MoF5 adsorbed on Mo/N-terminated β-Mo2N(001) by RPBE//rev-vdW-DF2 (remark: the same calculation in rev-vdW-DF2 missed its lab check) → adsorption energy ΔE_ads (exothermic negative) -3.96 eV, formation energy referenced to solid Mo and gas-phase HF and H2 -4.63 eV
atomic S adsorbed on clean Si(100)-p(2×2) with buckled dimers, areal density of adsorbates: 0.85 nm⁻² by RPBE-D3//r2SCAN+rVV10 (remark: the same calculation in r2SCAN+rVV10 missed its lab check) → adsorbate binding energy E_b (more negative = stronger binding) -4.55 eV
(CH3)3CNH2* on Cu(111) by rev-vdW-DF2 (remark: this method missed its lab check) → adsorption energy ΔE_ads (exothermic negative) -0.90 eV, formation energy referenced to gas-phase CH4, NH3 and H2 1.70 eV
CH2/CoSi2(111), clean surface, Si-Co-Si trilayer termination, molecularly adsorbed at 0.91 per nm² by r2SCAN+rVV10 (remark: not checked against measurements) → adsorbate binding energy E_b (more negative = stronger binding) -4.35 eV
Hf(NMe2)4 adsorbed on chlorinated rutile TiO2(110), with 2.6 terminal Cl and 2.6 bridging Cl per nm², coverage 0.87 per nm², intact by r2SCAN+rVV10 (remark: not checked against measurements; partly dissociated, with a bond stretched by over 18%; the gap nearly closes, so it's sensitive to the cell and method; depends on the slab's thickness; at best metastable, as a reacted form is lower in r2SCAN+rVV10) → adsorbate binding energy E_b (more negative = stronger binding) -1.48 eV
atomic H adsorbed on bare Pd(111), coverage 0.95 per nm² by rev-vdW-DF2 (remark: the same calculation in r2SCAN+rVV10 missed its lab check) → adsorbate binding energy E_b (more negative = stronger binding) -3.01 eV, adsorption energy using one-half the total energy of free H2 as the zero -0.58 eV
SiMe3Cl adsorbed on bare Si0.5Ge0.5(100), with buckled dimers (p(2×2)), molecularly adsorbed at 0.82 per nm² by HSE06-D3//r2SCAN+rVV10 (remark: the same calculation in r2SCAN+rVV10 missed its lab check; one random arrangement of the alloy; at best metastable, as a reacted form is lower in r2SCAN+rVV10) → adsorbate binding energy E_b (more negative = stronger binding) -0.81 eV
H2 adsorbed on Ir(111) with a precoverage of 7.8 CH nm⁻², 1.03 nm² of surface per periodic cell by RPBE//rev-vdW-DF2 (remark: the same calculation in rev-vdW-DF2 missed its lab check on clean surfaces) → adsorption energy ΔE_ads (exothermic negative) -0.08 eV, shift in adsorption energy vs. the clean surface (positive if weaker) -0.10 eV
GeH4 on Mo(110) with one threefold-hollow O per two surface Mo atoms in a (2×1) arrangement, molecularly adsorbed at 0.89 per nm² by rev-vdW-DF2 (remark: not checked against measurements; at best metastable, as a reacted form is lower in r2SCAN+rVV10) → adsorbate binding energy E_b (more negative = stronger binding) -0.41 eV
ZnCl2 adsorbed on Rh(111) precovered with 11.9 Zn per nm², 1.01 nm² cell by optB88-vdW//rev-vdW-DF2 (remark: the same calculation in rev-vdW-DF2 missed its lab check on clean surfaces; the surface itself rearranges; an adsorbed state may be short-lived) → adsorption energy ΔE_ads (exothermic negative) -2.95 eV
CF3COOH on amorphous Al2O3 with 7.2 OH/nm², molecularly adsorbed at 0.90 per nm² by r2SCAN+rVV10 (remark: not checked against measurements; one small patch, and a learned potential made the glass; the surface is metastable, as it has a lower form; at best metastable, as a reacted form is lower in r2SCAN+rVV10) → adsorbate binding energy E_b (more negative = stronger binding) -1.41 eV
adsorbed SiCl4 on a bare monoclinic WO3 (001) surface, molecularly adsorbed at 0.92 per nm² by ωB97M-V//r2SCAN+rVV10 (remark: not checked against measurements) → adsorbate binding energy E_b (more negative = stronger binding) -0.57 eV
acetic acid adsorbed on β-Si3N4(0001) with 6.0 OH and 6.0 NH per nm², molecularly adsorbed at 0.67 per nm² by r2SCAN+rVV10 (remark: not checked against measurements; the surface is metastable, as it has a lower form) → adsorbate binding energy E_b (more negative = stronger binding) -0.83 eV
HfCl4/F-covered AlN(0001), 3 F per 4 top Al, molecularly adsorbed at 1.00 per nm² by rev-vdW-DF2//r2SCAN+rVV10 (remark: not checked against measurements; the slab has an unscreened polarization field; a bond of the surface opens) → adsorbate binding energy E_b (more negative = stronger binding) -2.80 eV
AlMe2(OiPr) adsorbed on hydroxylated monoclinic ZrO2(-111), with 4.5 bridging OH per nm², molecularly adsorbed at 0.75 per nm² by HSE06-D3//r2SCAN+rVV10 (remark: not checked against measurements; counts from the monomer, though the vapour can be largely dimers; a bond of the surface opens) → adsorbate binding energy E_b (more negative = stronger binding) -3.35 eV
Ta(NtBu)(NEt2)3 adsorbed on Ru(0001), with a quarter layer of O in hcp hollows (2×2), molecularly adsorbed at 0.57 per nm² by rev-vdW-DF2 (remark: not checked against measurements) → adsorbate binding energy E_b (more negative = stronger binding) -1.96 eV
TaCl4 adsorbed on the N-terminated (10-11) surface of ε-TaN by r2SCAN+rVV10//rev-vdW-DF2 (remark: the same calculation in rev-vdW-DF2 missed its lab check) → adsorption energy ΔE_ads (exothermic negative) -5.41 eV, formation energy referenced to solid Ta and gas-phase HCl and H2 -7.96 eV
SiMe3(NHSiMe3) adsorbed on TiN(111), with a full layer of NH in the places of the next N, molecularly adsorbed at 0.68 per nm² by r2SCAN+rVV10 (remark: not checked against measurements; an idealized termination) → adsorbate binding energy E_b (more negative = stronger binding) -0.73 eV
RuO4/m-HfO2(-111), hydroxylated (terminal OH: 2.3 nm⁻², bridging OH: 2.3 nm⁻², H2O: 2.3 nm⁻²), molecularly adsorbed at 0.76 per nm² by rev-vdW-DF2//r2SCAN+rVV10 (remark: not checked against measurements; a bond of the surface opens) → adsorbate binding energy E_b (more negative = stronger binding) -0.63 eV
SiH3Cl adsorbed on hydroxylated α-quartz SiO2(0001) with 9.7 geminal OH groups per nm², molecularly adsorbed at 0.70 per nm² by rev-vdW-DF2//r2SCAN+rVV10 (remark: the same calculation in r2SCAN+rVV10 missed its lab check) → adsorbate binding energy E_b (more negative = stronger binding) -0.25 eV
MoOBr2* on Si-terminated Mo3Si(110) by rev-vdW-DF2 (remark: this method missed its lab check) → adsorption energy ΔE_ads (exothermic negative) -4.20 eV, ΔE_form (ref. Mo(s), HBr(g), H2O(g), H2(g)) -3.27 eV
ZrCl4 adsorbed on W(110), with half a layer of O in threefold hollows (2×1), coverage 0.88 per nm², intact by r2SCAN+rVV10 (remark: not checked against measurements; at best metastable, as a reacted form is lower in r2SCAN+rVV10) → adsorbate binding energy E_b (more negative = stronger binding) -2.29 eV
HCl on the bare p(2×2)-reconstructed Ge(100) surface with buckled dimers, molecularly adsorbed at 0.78 per nm² by RPA@PBEsol//r2SCAN+rVV10 (remark: not checked against measurements; at best metastable, as a reacted form is lower in r2SCAN+rVV10) → adsorbate binding energy E_b (more negative = stronger binding) -0.15 eV
N2/hydroxylated bixbyite Y2O3(111), bridging OH density 3.1 nm⁻², molecularly adsorbed at 0.52 per nm² by RPBE-D3//r2SCAN+rVV10 (remark: not checked against measurements) → adsorbate binding energy E_b (more negative = stronger binding) -0.19 eV